Calculated properties

r2SCAN with semicore states run on amorphous InGaZnO4 of low density (4.75 g/cm³), Zn atom (bonded to 4 O at 1.91 to 2.11 Å), defect-free, quenched sample 7 (remark: such values missed their lab check; a learned potential made the glass) finished: ⁶⁷Zn quadrupolar coupling constant C_Q = 21.6 MHz